{"compound": "low-density a-InGaZnO4 model with ρ = 4.75 g·cm⁻³", "system": "metal atom (of those within 4 Å) whose 1s level changes most at an O vacancy (charge +2)", "method": "LAK on r2SCAN geometries", "remark": "such values missed their lab check; a learned potential made the glass; some sites include a lasting rearrangement of the glass", "size of the quadrupole coupling C_Q of ⁷¹Ga (highest of 8 sites where that is Ga) [MHz]": 60.1, "scatter (1σ) of the size of the quadrupole coupling C_Q of ⁷¹Ga (over 8 sites where that is Ga) [MHz]": 19.8}
{"compound": "amorphous oxide of Ga and Zn in the atomic ratio 2:1", "system": "nearest metal to an H on metal at an O vacancy holding one H (charge +1)", "method": "HSE06 on r2SCAN geometries", "remark": "such values missed their lab check; a learned potential made the glass; some sites include a lasting rearrangement of the glass", "size of the quadrupole coupling C_Q of ⁷¹Ga (mean over 6 sites where that is Ga) [MHz]": 19.4, "size of the quadrupole coupling C_Q of ⁷¹Ga (lowest of 6 sites where that is Ga) [MHz]": 14.4, "size of the quadrupole coupling C_Q of ⁷¹Ga (highest of 6 sites where that is Ga) [MHz]": 21.7, "scatter (1σ) of the size of the quadrupole coupling C_Q of ⁷¹Ga (over 6 sites where that is Ga) [MHz]": 2.8}
{"compound": "amorphous multicomponent oxide with In, Ga and Zn cations in a mole ratio of 1:3:2", "system": "metal with a share of the trapped electrons at an O vacancy holding one H (charge -1; with two electrons trapped on metals)", "method": "HSE06 on r2SCAN geometries", "remark": "such values missed their lab check; a learned potential made the glass; some sites may ionize in a larger cell; some sites aren't minima in HSE06; some sites include a lasting rearrangement of the glass; most sites are probably less stable than at charge +1", "size of the quadrupole coupling C_Q of ⁷¹Ga (mean over 14 sites where that is Ga) [MHz]": 23.2, "size of the quadrupole coupling C_Q of ⁷¹Ga (lowest of 14 sites where that is Ga) [MHz]": 13.3, "size of the quadrupole coupling C_Q of ⁷¹Ga (highest of 14 sites where that is Ga) [MHz]": 32.4, "scatter (1σ) of the size of the quadrupole coupling C_Q of ⁷¹Ga (over 14 sites where that is Ga) [MHz]": 6.6}
{"compound": "amorphous multicomponent oxide with In, Ga and Zn cations in a mole ratio of 1:3:6", "system": "metal with a share of the trapped electrons at an O vacancy holding one H (charge -1; with two electrons trapped on metals)", "method": "r2SCAN", "remark": "such values missed their lab check; a learned potential made the glass; some sites may ionize in a larger cell; some sites aren't minima in HSE06; some sites include a lasting rearrangement of the glass; most sites are probably less stable than at charge +1", "size of the quadrupole coupling C_Q of ⁷¹Ga (mean over 7 sites where that is Ga) [MHz]": 21.9, "size of the quadrupole coupling C_Q of ⁷¹Ga (lowest of 7 sites where that is Ga) [MHz]": 17.3, "size of the quadrupole coupling C_Q of ⁷¹Ga (highest of 7 sites where that is Ga) [MHz]": 30.1, "scatter (1σ) of the size of the quadrupole coupling C_Q of ⁷¹Ga (over 7 sites where that is Ga) [MHz]": 4.1}